Calculated properties

## Zr3N2 in R-3c
DFT (PBEsol) results
total magnetic moment per atom: 0.00 μB per atom

## Pd12Au3Sb in Im-3m, no. 229
r2SCAN meta-GGA results
B_0: 175 GPa